crystal	symmetry	functional	calculated electronic band gap [eV]
orthorhombic In4AsSb3	Fmm2	HSE12s	0.26